Simulation summary

compound; case; method; remark; energy of the substitutional H above the most stable state of H there [eV]; energy of the interstitial H above the most stable state of H there [eV]
H diffusion in bulk hcp Ti; -; DFT-r2SCAN; this method missed its lab check; 2.06; 0.00
H diffusion along the coincidence interface of Cu(111) with two sheets of graphene; graphene strained by -1.5% and -1.5% to fit a 12:13 surface-cell match at 16.1° rotation; r2SCAN+rVV10; "the same calculation in r2SCAN missed its lab check; an idealized interface"; 1.03; 0.00
H diffusion along the Σ3(112)[11̄0] symmetric tilt GB in bcc W; -; DFT-r2SCAN; this method missed its lab check; 2.47; 0.00